DFT results

r²SCAN gives a (118) slab of Cu6CdFe2Sn3S12 (I-4, No. 82) (remark: may be polar) a surface energy of 0.46 J/m².